At the r2SCAN meta-GGA level, the (112) MnNi2CdSb2 surface (I-42d) shows a γ_surf of 1.0 J/m2.

At the HSE06 hybrid DFT level, K4WO5 (I4) shows a calculated lowest direct bandgap of 4.97 eV.

At the r2SCAN meta-GGA level, Zr2NbGe2 (P4/mbm) shows a bulk modulus B of 150 GPa.

According to r2SCAN meta-GGA, the (10-12) Zr30In5BBi18 surface (P-31m) has a work function Φ of 3.9 eV.